When Hf5Pt3 (space group P-4m2) ([001] axis strained uniaxially by +2%) is calculated with PBEsol (remark: without LO-TO splitting), the top optical phonon is 234 cm⁻¹. We ran rev-vdW-DF2 on Hf3TaN (space group Pm-3m) and found that its density of states within about 0.2 eV of the Fermi level is 0.573 states/eV per atom. When CaHfN2 (space group P4/nmm) is calculated with optB88-vdW (remark: without LO-TO splitting), the top optical phonon is 743 cm⁻¹. When ZrPdAuSn (space group F-43m) (in the ZrPdCuSn lattice) is calculated with HSE06, the lowest optical phonon at the zone centre (negative if imaginary) is 107.0 cm⁻¹. When BaSrAuSb (space group F-43m) is calculated with PBEsol (remark: doubtful), the static permittivity is 35. We ran PET-OMat-S (machine-learned potential) on Zr2AuCu (space group P4/mmm) (remark: doubtful: it relaxed to a cell whose proportions differ from the given one's by over 8%) and found that its shear modulus (Hill average) is 18.19 GPa, its Young's modulus (Hill average) is 51.91 GPa, its elastic constant C11 is 121.8 GPa, its elastic constant C12 is 112.4 GPa, its elastic constant C13 is 121.2 GPa and its elastic constant C33 is 139.2 GPa. When SbOF (antimony(III) oxyfluoride) (space group Pna21) is calculated with PET-OMat-S+D3(BJ) (machine-learned potential), the lowest optical phonon at the zone centre (negative if imaginary) is 55.20 cm⁻¹. We ran vdW-DF3-opt2 on β-KrF2 (space group P42/mnm) and found that its volume is 20 Å³ per atom. We ran HSE06 on Ag2HgSnS2Se2 (space group Fmm2) and found that its energy of formation is -0.3 eV per atom. When CoNiCu (space group I4mm) is calculated with HISS, the lowest optical phonon at the zone centre (negative if imaginary) is 144.6 cm⁻¹. Measurements on unstrained CdSiP2 (I-42d) find a smallest direct gap of 2.71 eV (300 K, reflectance spectra). We ran HSE06 on CdSiP2 (cadmium silicon phosphide) (space group I-42d) ([110] axis strained uniaxially by +1.2%) and found that its calculated smallest direct gap is 1.938 eV. When CsSbF6 (cesium hexafluoroantimonate) (space group Fm-3m) is calculated with HSE06, the lattice constant a is 9.788 Å, the density is 2.611 g/cm³ and the mean distance to the nearest neighbour is 2.034 Å. We ran r2SCAN+D4 on ZnPSe2S (space group P-1) and found that its energy of formation is -0.5 eV per atom. We ran r²SCAN on BaSi (barium monosilicide) (space group Pnma) (remark: doubtful) and found that its resistivity at 300 K is 67 μΩ cm. When BaO4IBr (space group Aea2) is calculated with SevenNet-l3i5 (machine-learned potential), the volume is 23 Å³ per atom. When YCuAl (space group C2/m) is calculated with r²SCAN, the density is 5.149 g/cm³, the mean distance to the nearest neighbour is 2.666 Å, the lattice constant a is 10.04 Å, the lattice constant b is 4.298 Å, the lattice constant c is 7.059 Å and the β of the conventional cell is 130.6 °.